Simulation summary

r2SCAN+rVV10 gives Au_3 cluster on TiN(111) with NH at 100% of the next-layer N sites (lowest-energy flat-lying configuration) (remark: an idealized termination) a shortest Au-Au distance within the cluster of 2.54 Å, a shortest distance to a surface H atom of 2.30 Å, a net Bader charge on the cluster of -0.66 e, a net Hirshfeld spin moment on the cluster of 0.0 μB and an adhesion energy against the free cluster frozen in this shape (positive if bound) of 3.04 eV.

r2SCAN+rVV10 predicts that a 4-atom Au cluster on Ru(0001), with a full layer of H in fcc hollows (lowest heaped or upright form) has a shortest Au-Au distance within the cluster of 2.68 Å, a shortest distance to a surface H atom of 1.92 Å, a net Bader charge on the cluster of -0.16 e, a net Hirshfeld spin moment on the cluster of 0.0 μB and an adhesion energy against the free cluster frozen in this shape (positive if bound) of 5.95 eV.